Computed values

Formula  Symmetry  System  Method  Result
ordered MgS₀.₂Te₀.₈  Imm2  -  DFT (PBEsol)  heat of formation -0.92 eV/atom
LaRh₂Si₂N(1 0 0) slab  I4/mmm  8.0 Å thick film  DFT (PBEsol)  electron work function 4.08 eV